[r2SCAN] B2 TaRu in Pm-3m: DOS near E_F (about ±0.2 eV) = 1.482 states/eV per atom
[PBEsol] hafnium niobium titanium silicide HfNbTi2Si4 in Pmmm, biaxial ε_∥ = -1%, (001) plane: largest Si–ligand distance in the first coordination shell = 2.973 Å, ε_zz (z normal to the (001) plane) = 1.005 %
[PBE] Ir2Al9 in P21/c, -2.4% uniaxial strain along [001]: DOS near E_F (about ±0.4 eV) = 0.217 states/eV per atom, strain-induced change in total energy = 6.113 meV per atom, longitudinal stress in uniaxial tension (+) or compression (−) = -4.978 GPa
[LAK] scandium gallium aluminum nitride ScGa2AlN4 in P-42m: calculated bandgap energy = 3.40 eV
[GFN1-xTB (tight binding)] Al3P2As in P3m1: volume = 21.5 A^3/atom
[PBEsol] titanium tantalum tungsten nitride Ti2TaWN4 in P3m1, biaxial ε_∥ = -3%, (0001) plane: ε_zz (z normal to the (0001) plane) = 1.112 %
[PBE] Zn3Sn2SeTe4 in Cm (remark: doubtful: it includes the strain energy of another functional's geometry): heat of formation = -0.26 eV atom⁻¹
[PBE+D3(BJ)] barium nitride Ba2N in R-3m: DOS near E_F (about ±0.2 eV) = 0.635 states/eV per atom, mean Fermi speed = 2.806 10⁵ m/s
[LAK] barium zirconium tin oxide Ba3ZrSn2O9 in P4/mmm: hole effective mass (harmonic mean over directions) = 1.621 m0
[LDA] indium gallium aluminum nitride InGaAl4N6 in P3m1 (remark: doubtful: it includes the strain energy of another functional's geometry): heat of formation = -1.29 eV atom⁻¹
[MACE-MPA-0 (machine-learned potential)] Hg2SeTe in P3m1: volume = 34.1 A^3/atom
[PBE] scandium vanadium arsenide ScVAs2 in R-3m: calculated bandgap energy = 0.00 eV
[PBEsol] yttrium aluminum oxide YAlO3 in R-3c, biaxial ε_∥ = -0.5%, (0001) plane: calculated bandgap energy = 5.08 eV
[PBE] yttrium nickel phosphide YNi4P2 in P4_2/mnm: magnetic moment = 0.00 μ_B/atom
[LDA] nickel silicide NiSi2 in Fm-3m, -2.4% biaxial strain in (110), no Poisson relaxation: DOS near E_F (about ±0.2 eV) = 0.286 states/eV per atom, mean Fermi speed = 6.191 10⁵ m/s, strain-induced change in total energy = 19.46 meV per atom
[r2SCAN] intermetallic AgCu in P3m1: unit cell dimension a = 2.769 Å, c = 8.801 Å, calculated density = 9.739 g cm⁻³, mean nearest-neighbour distance = 2.606 Å, distance from copper to the closest atom in its first coordination shell = 2.490 Å, largest Cu–ligand distance in the first coordination shell = 2.769 Å [expt.: AgCu (amorphous): density 9.75 g/cm³ (metallic glass)]